Within r2SCAN, Hf1 In1 (P2/m, #10) is found to have an absorption cross section per unit volume of a small sphere in water from 400 to 700 nm of 13 μm²/μm³ and an absorption cross section per unit volume of a small sphere in water from 700 to 1350 nm of 5.6 μm²/μm³.